Hf<sub>3</sub>Os/amorphous Al<sub>2</sub>O<sub>3</sub> interface | r2SCAN (remark: a learned potential made the glass) | separated-electrode WF: 3.389 eV | unrelaxed W<sub>sep</sub>: 3.513 J/m^2
crystalline HfMoC<sub>2</sub>/amorphous HfO<sub>2</sub> interface, with 7 interfacial O atoms per nm² | r2SCAN (remark: a learned potential made the glass) | separated-electrode WF: 5.228 eV
crystalline V<sub>3</sub>TaN<sub>4</sub>/amorphous Al<sub>2</sub>O<sub>3</sub> interface, with 7 interfacial O atoms per nm² | r2SCAN (remark: a learned potential made the glass) | separated-electrode WF: 6.548 eV
crystalline TaWN2 on amorphous HfO2 with 2 O/nm² between them | r2SCAN (remark: a learned potential made the glass) | separated-electrode WF: 5.716 eV | unrelaxed W<sub>sep</sub>: 1.976 J/m^2
largely disordered AlPt on amorphous Al2O3 | r2SCAN (remark: a learned potential made the glass) | separated-electrode WF: 4.397 eV | unrelaxed W<sub>sep</sub>: 2.692 J/m^2
largely disordered Mo<sub>3</sub>Ba/amorphous ZrO<sub>2</sub> interface, with 2 interfacial O atoms per nm² | r2SCAN (remark: a learned potential made the glass) | separated-electrode WF: 2.695 eV | unrelaxed W<sub>sep</sub>: 2.947 J/m^2
LuTi/amorphous HfO<sub>2</sub> interface | r2SCAN (remark: a learned potential made the glass) | separated-electrode WF: 3.117 eV | unrelaxed W<sub>sep</sub>: 4.276 J/m^2
crystalline Nb<sub>3</sub>ScN<sub>4</sub>/amorphous ZrO<sub>2</sub> interface, with 2 interfacial O atoms per nm² | r2SCAN (remark: a learned potential made the glass) | separated-electrode WF: 4.703 eV | unrelaxed W<sub>sep</sub>: 3.830 J/m^2
crystalline NbOs/amorphous HfO<sub>2</sub> interface, with 2 interfacial O atoms per nm² | r2SCAN (remark: a learned potential made the glass) | separated-electrode WF: 4.715 eV | unrelaxed W<sub>sep</sub>: 3.571 J/m^2
crystalline Nb<sub>3</sub>Ni/amorphous ZrO<sub>2</sub> interface, with 7 interfacial O atoms per nm² | r2SCAN (remark: a learned potential made the glass) | separated-electrode WF: 4.069 eV | unrelaxed W<sub>sep</sub>: 2.825 J/m^2
NiTi on amorphous ZrO2 | r2SCAN (remark: a learned potential made the glass) | separated-electrode WF: 3.548 eV | unrelaxed W<sub>sep</sub>: 3.798 J/m^2
crystalline TiWN<sub>2</sub>/amorphous HfO<sub>2</sub> interface, with 4.5 interfacial O atoms per nm² | r2SCAN (remark: a learned potential made the glass) | separated-electrode WF: 5.990 eV